{"compound": "hexagonal perovskite rubidium nickel trichloride", "system": "neutral vacancy on the Cl sublattice, 30 atoms per supercell, pure elements as reference", "method": "r²SCAN", "remark": "doubtful: it includes the strain energy of another functional's geometry", "formation energy [eV]": 2.65}
{"compound": "ordered AlP0.75As0.25", "space_group": "No. 160", "system": "neutral Al on the P site (site 1 of 3), 32 atoms per supercell, pure elements as reference", "method": "GGA-PBE", "formation energy [eV]": 3.92}
{"compound": "WSSe", "space_group": "No. 6", "system": "neutral vacancy on the Se sublattice (site 4 of 4), 24 atoms per supercell, pure elements as reference", "method": "rev-vdW-DF2", "formation energy [eV]": 2.71}
{"compound": "alpha-cristobalite SiO2", "space_group": "P41212", "system": "neutral O vacancy, 24-atom cell, Si-rich", "method": "r²SCAN", "remark": "doubtful: it includes the strain energy of another functional's geometry", "formation energy [eV]": 1.06}
{"compound": "TiSn2S3Se3", "space_group": "No. 156", "system": "neutral vacancy on the Se sublattice (site 1 of 3), 36 atoms per supercell, pure elements as reference", "method": "PBE+D3(BJ)", "remark": "doubtful: the cells may differ in a second way, such as a distortion that only some of them made, so their differences needn't come from the stated change", "formation energy [eV]": 1.27}
{"compound": "HgZnO2", "space_group": "P3m1", "system": "neutral O vacancy (4-fold site), 36-atom cell, from the pure elements", "method": "r²SCAN", "formation energy [eV]": 2.49}
{"compound": "ordered WSe0.25Te1.75", "space_group": "No. 6", "system": "neutral vacancy on the Te sublattice (site 6 of 7), 24 atoms per supercell, pure elements as reference", "method": "optB88-vdW", "remark": "doubtful: it includes the strain energy of another functional's geometry", "formation energy [eV]": 2.21}
{"compound": "ordered Hf0.5Ti0.5O2", "space_group": "No. 18", "system": "neutral vacancy on the O sublattice (next to 1 Hf and 2 Ti), 24 atoms per supercell, pure elements as reference", "method": "MACE-MPA-0 (machine-learned potential)", "formation energy [eV]": 5.45}
{"compound": "NiSi2", "space_group": "Fm-3m", "system": "neutral Si vacancy, 24-atom cell, Si-rich", "method": "r²SCAN", "formation energy [eV]": 0.59}
{"compound": "CsB3C5", "space_group": "No. 38", "system": "neutral vacancy on the B sublattice (next to 2 B and 1 C), 36 atoms per supercell, pure elements as reference", "method": "SevenNet-0 (machine-learned potential)", "remark": "doubtful: it relaxed to a cell whose proportions differ from the given one's by over 8%", "formation energy [eV]": 1.30}
{"compound": "MgGeN2", "space_group": "P3m1", "system": "neutral Ge-on-Mg antisite, under +1.6% of biaxial strain in the (0001) plane (on the ordered crystal's own axes), 36-atom cell, from the pure elements", "method": "MACE-MPA-0 (machine-learned potential)", "formation energy [eV]": 1.01}
{"compound": "CrVS4", "space_group": "No. 187", "system": "neutral vacancy on the S sublattice (next to 3 V), 24 atoms per supercell, pure elements as reference", "method": "SevenNet-l3i5 (machine-learned potential)", "remark": "doubtful: it includes the strain energy of another functional's geometry", "formation energy [eV]": 1.28}
{"compound": "Mg4SSe3", "space_group": "Pm", "system": "neutral Mg vacancy (site 4 of 4), 32-atom cell, from the pure elements", "method": "GGA-PBEsol", "formation energy [eV]": 5.28}
{"compound": "ordered Ge0.9Si0.1", "space_group": "No. 8", "system": "neutral Si on the Ge site (site 5 of 9), supercell of 30 atoms, under silicon-rich conditions", "method": "GGA-PBE", "remark": "doubtful: it includes the strain energy of another functional's geometry", "formation energy [eV]": -0.04}
{"compound": "ordered Sn0.75Ge0.25O2", "space_group": "No. 65", "system": "neutral vacancy on the Sn sublattice (site 1 of 2), 48 atoms per supercell, pure elements as reference", "method": "MACE-MPA-0 (machine-learned potential)", "formation energy [eV]": 10.66}
{"compound": "tetragonal tungsten silicide", "space_group": "No. 139", "system": "neutral interstitial N atom, supercell of 27 atoms, under silicon-rich conditions", "method": "GGA-PBE", "remark": "doubtful: it includes the strain energy of another functional's geometry", "formation energy [eV]": 3.11}